Computed values

keutschite (AgCu2AsS4), (111) surface by r2SCAN meta-GGA (remark: may be polar) => surface energy γ 0.39 J m⁻²
α-zirconium by r2SCAN meta-GGA => D_calc 6.45 g/cm3, cohesive energy of the solid 5.68 eV/atom, N(EF) 0.764 per eV per atom [expt.: density = 6.5 g/cm³ (α, hcp, 298 K), cohesive energy = 6.31 eV per atom (heat of atomization)]
orthorhombic Al2 In1 N3(100) in Cmc2_1 by band alignment in G0W0 (on r²SCAN's bands) => IP (G0W0, most stable surface) 6.98 eV, electron affinity from one-shot GW 3.04 eV
monoclinic Mg2As2O7·2H2O in P2_1/c by r2SCAN meta-GGA => D_calc 3.30 g/cm3, decomposition energy ΔEd (compound minus competing phases) -2 meV/atom, cohesive energy of the solid 4.30 eV/atom [expt.: MgHAsO4(H2O)0.5 (alloy, monoclinic): density = 3.155 g/cm³ (288 K, synthetic, specific gravity)]